Computed values

| Formula | Space group | System | Method | Remark | Result |
|---|---|---|---|---|---|
| magnesium sesquicarbide | C2/m, No. 12 | V$_{C}$ center, Wyckoff site 2a, x = 0, y = 0, z = 0 | r²SCAN with HSE06 band edges | further charges may be stable | (1-/2-) charge transition level above the VBM 1.91 eV; (1-/2-) charge transition level below the CBM 0.39 eV |
| Ag$_{3}$As$_{0.5}$P$_{0.5}$O$_{4}$ | P-43n, No. 218 | random-alloy phase | HSE06 hybrid DFT | The cell didn't keep the structure that is given, since the atoms of one kind of site moved 0.28 Å together, so its values are those of a distorted form | calculated bandgap 1.7 eV |
| Tl$_{2}$Cu(SeO$_{4}$)$_{2}$·6H$_{2}$O | P2$_{1}$/c, No. 14 | - | r2SCAN meta-GGA | - | magnetic moment per atom 0.0 μ_B/atom |
| MgGe2O5 | P-1 | Ge on Mg's site, in the growth that favours it most | r²SCAN with HSE06 band edges | further charges may be stable | defect formation energy of the +2 charge state for E$_{F}$ at the valence band edge -4.50 eV; defect formation energy of the +1 charge state for E$_{F}$ at the valence band edge -1.04 eV; defect formation energy of the 0 charge state for E$_{F}$ at the valence band edge 2.06 eV |
| Lu5GaS9 | P-1 | F on S's site, site 2i at 0.09 0.98 0.81 | HSE06 hybrid DFT | - | (1+/0) charge transition level above the VBM 2.71 eV; (1+/0) charge transition level below the CBM 0.05 eV |
| GaAl$_{7}$O$_{12}$ | R-3, No. 148 | V$_{O}$ center, 18f (0.0, 0.16, 0.25) | r²SCAN with HSE06 band edges | further charges may be stable | unpaired electron number in the q = +2 state 0.00; unpaired electron number in the q = +1 state 1; unpaired electron number in the q = 0 state 0.00; unpaired electron number in the q = -1 state 1; unpaired electron number in the q = -2 state 0.00 |
| BeB$_{12}$C$_{2}$ (10-14) | R-3m, No. 166 | top layer Be, then 3 B | r2SCAN meta-GGA | - | work function Φ 5.1 eV |
| Mg$_{4}$Sb$_{2}$O$_{9}$ | P-3c1, No. 165 | N$_{O}$ center, Wyckoff position 6f (0.29, 0, 0.25) | r²SCAN with HSE06 band edges | - | emission linewidth at room temperature for hole capture by the -1 charge state 0.65 eV |